crystal & space group & system & method & remark & result \\
\hline
rhombohedral Ta$_5$Ti$_2$ & R$\bar{3}$m & - & r2SCAN & - & density of electronic states g(E) within roughly 0.2 eV on either side of the Fermi level 1.587 states/eV per atom \\
tetragonal Lu$_3$Ni$_2$Pd & P4/mmm & biaxially strained by +1% in the (100) plane & HSE06 & - & density of electronic states g(E) within roughly 0.2 eV on either side of the Fermi level 0.485 states/eV per atom; elastic strain energy 2.316 meV atom⁻¹; direction-averaged in-plane stress σ$_{ip}$ (positive for tension) 2.031 GPa \\
tetragonal Ir$_2$Nb$_3$ & P4/mmm & - & LDA & - & density of electronic states g(E) within roughly 0.2 eV on either side of the Fermi level 0.933 states/eV per atom \\
tetragonal AgBaGa$_6$ & P4/mmm & - & LDA & doubtful & density of electronic states g(E) within roughly 0.2 eV on either side of the Fermi level 0.333 states/eV per atom \\
orthorhombic Co$_2$Mg$_4$SrY & Amm2 & using the SrYMg$_4$Pt$_2$ cell parameters & PBEsol & - & density of electronic states g(E) within roughly 0.2 eV on either side of the Fermi level 0.860 states/eV per atom; spin polarization P close to the Fermi level -8.36 %; largest single-site spin moment (m$_{max}$) 0.610 μ_B \\
orthorhombic Al$_2$HfN$_2$V & Amm2 & - & PBEsol & - & density of electronic states g(E) within roughly 0.2 eV on either side of the Fermi level 0.568 states/eV per atom \\
LaO2 & Fm-3m & - & WC & doubtful: a missing or small moment may come from starting with too little spin, or none & density of electronic states g(E) within roughly 0.2 eV on either side of the Fermi level 1.829 states/eV per atom; mean Fermi velocity ⟨v$_F$⟩ 1.708 10⁵ m/s; energy difference ΔE with respect to the C2/m phase 287.4 meV atom⁻¹ \\
monoclinic Se$_4$Te$_2$Ti$_3$ & C2/m & using the Hf$_3$Se$_4$Te$_2$ cell parameters & r²SCAN+D3(BJ) & - & density of electronic states g(E) within roughly 0.2 eV on either side of the Fermi level 0.335 states/eV per atom \\
tetragonal ordered BaIn$_{2.5}$Al$_{1.5}$ & P$\bar{4}$m2 & at 2 GPa & r2SCAN & - & density of electronic states g(E) within roughly 0.2 eV on either side of the Fermi level 0.242 states/eV per atom \\
rhombohedral LaNiO$_3$ & R$\bar{3}$c & - & LDA & - & density of electronic states g(E) within roughly 0.2 eV on either side of the Fermi level 0.387 states/eV per atom \\
tetragonal Ga$_2$Ir$_2$Mg & P4/mbm & at 3 GPa & OFR2 & - & density of electronic states g(E) within roughly 0.2 eV on either side of the Fermi level 0.242 states/eV per atom \\
Sr2Pd2Al & Fdd2 & - & LDA & - & density of electronic states g(E) within roughly 0.2 eV on either side of the Fermi level 0.536 states/eV per atom \\
orthorhombic Au$_6$TiY & Pmm2 & - & WC & - & density of electronic states g(E) within roughly 0.2 eV on either side of the Fermi level 0.526 states/eV per atom \\
Ti2NbN3 & Immm & -3% biaxial strain in the (010) plane, other dimensions held & r2SCAN & - & density of electronic states g(E) within roughly 0.2 eV on either side of the Fermi level 0.396 states/eV per atom; elastic strain energy 49.48 meV atom⁻¹; direction-averaged in-plane stress σ$_{ip}$ (positive for tension) -28.46 GPa \\
NiPt2Al4 & C2/m & - & r2SCAN & - & density of electronic states g(E) within roughly 0.2 eV on either side of the Fermi level 0.351 states/eV per atom \\
tetragonal TaV$_8$ & I4/mmm & biaxially strained by +0.75% in the (001) plane & PBEsol & - & density of electronic states g(E) within roughly 0.2 eV on either side of the Fermi level 1.637 states/eV per atom; elastic strain energy 1.235 meV atom⁻¹; direction-averaged in-plane stress σ$_{ip}$ (positive for tension) 2.066 GPa \\
NbS2 & R-3m & -3% uniaxial strain along [11-20] & HISS & - & density of electronic states g(E) within roughly 0.2 eV on either side of the Fermi level 0.442 states/eV per atom; mean Fermi velocity ⟨v$_F$⟩ 5.976 10⁵ m/s \\
orthorhombic Cu$_3$NiPt$_2$ & Pmmm & - & HSE06 & - & density of electronic states g(E) within roughly 0.2 eV on either side of the Fermi level 0.323 states/eV per atom; spin polarization P close to the Fermi level -31.41 %; largest single-site spin moment (m$_{max}$) 1.343 μ_B \\
rhombohedral CoPd$_2$PtTe$_6$ & R$\bar{3}$ & at 2 GPa & PBEsol & doubtful & density of electronic states g(E) within roughly 0.2 eV on either side of the Fermi level 0.471 states/eV per atom \\
tetragonal ordered InAs$_{0.5}$Sb$_{0.5}$ & P4/nmm & geometry optimized from Pmmn & LDA & doubtful & density of electronic states g(E) within roughly 0.2 eV on either side of the Fermi level 0.344 states/eV per atom \\
tetragonal Ge$_6$PbSi & I$\bar{4}$ & biaxially strained by -0.75% in the (110) plane & WC & - & density of electronic states g(E) within roughly 0.2 eV on either side of the Fermi level 0.025 states/eV per atom \\
tetragonal AuIn$_3$Ti$_4$ & P4/mmm & - & SCAN+rVV10 & - & density of electronic states g(E) within roughly 0.2 eV on either side of the Fermi level 0.784 states/eV per atom \\
tetragonal Al$_3$CoPt$_2$ & P4/mmm & - & PBEsol & - & density of electronic states g(E) within roughly 0.2 eV on either side of the Fermi level 0.538 states/eV per atom \\
cubic PdPt$_4$U & F$\bar{4}$3m & - & mBEEF & - & density of electronic states g(E) within roughly 0.2 eV on either side of the Fermi level 0.900 states/eV per atom \\